{"compound": "Mo", "space_group": "Im3̄m", "system": "Sᵢ migration, S in 6-fold Mo coordination at the rate-determining saddle point for three-dimensional diffusion", "method": "DFT-r2SCAN", "vibrational energy ħω of S in the fixed host (lower of two modes across the path) [meV]": 59, "vibrational energy ħω of S in the fixed host (higher of two modes across the path) [meV]": 64}